| Formula | Case | Functional | Remark | Thermochemical threshold energy at 0 K [eV] |
|---|---|---|---|---|
| fragmentation of an isolated CF2ICF2I molecule into CF2I⁻ and CF2I upon electron attachment | parent molecule: tetrafluoro-1,2-diiodoethane | CCSD(T)//ωB97X-D3(BJ) | not checked against measurements | 1.19 |
| the gas-phase dissociative electron attachment e⁻ + LaOF → LaO + F⁻ | - | B2GP-PLYP-D3(BJ)//ωB97X-D3(BJ) | not checked against measurements | 2.68 |
| the gas-phase dissociative electron attachment e⁻ + LuOCl → LuO + Cl⁻ | - | ωB97M-V//ωB97X-D3(BJ) | not checked against measurements | 0.97 |
| gas-phase dissociative electron attachment e⁻ + BH2(NEt2) → BH2 + NEt2⁻ | - | ωB97M-V//ωB97X-D3(BJ) | not checked against measurements | 4.97 |
| the gas-phase dissociative ionization e⁻ + AlMe2(NH2) → AlMe(NH2)⁺ + CH3 + 2 e⁻ | - | B2GP-PLYP-D3(BJ)//ωB97X-D3(BJ) | not checked against measurements | 9.86 |
| gas-phase dissociative ionization e⁻ + Mg(NH2)(NEt2) → Mg(NEt2)⁺ (rearranged) + NH2 + 2 e⁻ | - | PBE0-D3(BJ)//ωB97X-D3(BJ) | not checked against measurements | 10.06 |
| gas-phase ion-pair formation e⁻ + IrCp(C4H6) → Ir(C4H6)⁺ + Cp⁻ + e⁻ | ligand: butadiene | ωB97M-V//ωB97X-D3(BJ) | not checked against measurements | 9.96 |
| the gas-phase dissociative ionization e⁻ + Ta(SH)4 → Ta(SH)3⁺ + SH + 2 e⁻ | - | B2GP-PLYP-D3(BJ)//ωB97X-D3(BJ) | not checked against measurements | 10.78 |
| gas-phase dissociative electron attachment e⁻ + Mo(NtBu)Cl → MoCl⁻ + NtBu | - | r2SCAN-D4//ωB97X-D3(BJ) | not checked against measurements; a ground state's spin is unsure | 3.38 |
| Zn(CF3) + H⁺ + 2e⁻ channel in the electron ionization of gas-phase ZnH(CF3) | - | PBE0-D3(BJ)//ωB97X-D3(BJ) | not checked against measurements | 16.82 |
| gas-phase dissociative ionization e⁻ + MoO(OMe) → Mo(OMe) + O⁺ + 2 e⁻ | - | ωB97M-V//ωB97X-D3(BJ) | not checked against measurements | 20.39 |
| the gas-phase dissociative ionization e⁻ + PtOCl2 → PtOCl + Cl⁺ + 2 e⁻ | - | ωB97M-V//ωB97X-D3(BJ) | not checked against measurements; a ground state's spin is unsure; spin-contaminated | 15.06 |
| gas-phase ion-pair formation e⁻ + InH2(NMe2) → InH2⁺ + NMe2⁻ + e⁻ | - | B2GP-PLYP-D3(BJ)//ωB97X-D3(BJ) | not checked against measurements | 8.96 |
| gas-phase dissociative electron attachment e⁻ + SnCl2(NMe3) → SnCl2⁻ + NMe3 | - | ωB97M-V//ωB97X-D3(BJ) | not checked against measurements | -0.44 |
| O-loss channel forming ZrI⁻ in DEA to gaseous ZrOI | - | PBE0-D3(BJ)//ωB97X-D3(BJ) | not checked against measurements | 6.58 |
| the gas-phase ion-pair formation e⁻ + SbHBr → SbH⁺ + Br⁻ + e⁻ | - | r2SCAN-D4//ωB97X-D3(BJ) | not checked against measurements | 8.22 |